{"formula": "Y4Ru3Zn", "sg": "P4/mmm", "xc": "DFT-r2SCAN", "ω_p (E ∥ a) [eV]": 4.0, "ω_p (E ∥ c) [eV]": 5.1}
{"formula": "ScPdSi", "sg": "Pnma", "xc": "DFT-r2SCAN", "ħω_p [eV]": 3.2, "RMS Fermi speed [×10⁶ m/s]": 0.36, "sum of the spin-up and spin-down DOS at the Fermi energy [per eV per atom]": 0.49, "electron-phonon coupling strength": 0.62, "transport EPC parameter": 0.65, "energy below which phonons contribute 50% of the transport coupling constant λ_tr [meV]": 14}